Computed values

- tetragonal polymorph of ZrO2 (P42/nmc) with 3.12% of its cation sites taken by Ga and 3.12% by Nb, stress-free, one quasi-random Zr30GaNbO64 cell: PBEsol (remark: not checked against measurements) mean optical permittivity 5.59
- P21/c monoclinic phase of ZrO2 with Ga dopants on 3.12% of cation sites and Ta co-dopants on 3.12%, stress-free, one quasi-random Zr30GaTaO64 cell: r2SCAN (remark: not checked against measurements) mean optical permittivity 4.86
- monoclinic ZrO2 of space group P21/c doped with Gd (12.5% of cation sites) and Ge (6.25% of cation sites), compensated by vacancies on 3.12% of O sites, stress-free, one quasi-random Zr26Gd4Ge2O62 cell: LDA (remark: not checked against measurements) mean optical permittivity 5.07
- Be-doped polar orthorhombic ZrO2 (Pca2₁) with Be on 6.25% of cation sites and charge-compensating vacancies on 3.12% of O sites, stress-free, one quasi-random Zr30Be2O62 cell: PBEsol (remark: not checked against measurements) mean optical permittivity 5.29
- vacancy-compensated Ni-doped Hf0.5Zr0.5O2 (monoclinic, P21/c) with 6.25% Ni on cation sites and 3.12% vacancies on O sites, stress-free, one quasi-random Hf15Zr15Ni2O62 cell: PBEsol (remark: not checked against measurements) mean optical permittivity 5.18
- vacancy-compensated K-doped ZrO2 (monoclinic, P21/c) with 6.25% K on cation sites and 4.69% vacancies on O sites, stress-free, one quasi-random Zr30K2O61 cell: PBEsol (remark: not checked against measurements) mean optical permittivity 5.11
- Ce-substituted Hf0.5Zr0.5O2 with the tetragonal P42/nmc structure and an Ce cation fraction of 12.5%, clamped to the polar phase's (111) plane at +2% biaxial strain, in its own lowest orientation, one quasi-random Hf14Zr14Ce4O64 cell: r2SCAN (remark: not checked against measurements; the tetragonal cell is distorted, and is tetragonal only on average) mean optical permittivity 5.14
- Gd–Sc co-doped polar o-phase ZrO2 (Pca2_1) with Gd on 3.12% and Sc on 3.12% of cation sites, compensated by vacancies on 1.56% of O sites, stress-free, one quasi-random Zr30GdScO63 cell: PBEsol (remark: not checked against measurements) mean optical permittivity 5.44
- charge-compensated Er-doped tetragonal HfO2 (P42/nmc) with Er on 18.8% of cation sites and vacancies on 4.69% of O sites, stress-free, one quasi-random Hf26Er6O61 cell: r2SCAN (remark: not checked against measurements; the tetragonal cell is distorted, and is tetragonal only on average; the cell is held, and may deform if free; nearer to cubic than to tetragonal) mean optical permittivity 4.57
- polar orthorhombic (Pca21) HfO2 with Al on 12.5% of the cation sites and compensating vacancies on 3.12% of the O sites, with the dopants clustered on neighbouring sites, stress-free, Hf28Al4O62 cell: PBEsol (remark: not checked against measurements) mean optical permittivity 4.89
- monoclinic (P21/c) HfO2 with Sc on 12.5% of the cation sites and Ta on 12.5% of the cation sites, stress-free, one quasi-random Hf24Sc4Ta4O64 cell: r2SCAN+rVV10 (remark: not checked against measurements) mean optical permittivity 4.71
- tetragonal (P42/nmc) HfO2 with Sc on 6.25% of the cation sites and compensating vacancies on 1.56% of the O sites, clamped to the polar phase's (111) plane at -1% biaxial strain, in its own lowest orientation, one quasi-random Hf30Sc2O63 cell: PBEsol (remark: not checked against measurements; the tetragonal cell is distorted, and is tetragonal only on average) mean optical permittivity 5.11